Simulation summary

Formula & Case & Theory & Remark & Total aluminum spin population [electrons] & Total oxygen spin population [electrons] & Total platinum spin population [electrons] \\
\hline
corundum (Al$_{2}$O$_{3}$) & platinum interstitial, spin-1/2 center with charge -1 and roughly C1 symmetry & r²SCAN on HSE06 geometries & this charge is never the stable one & 0.21 & 0.57 & 0.21 \\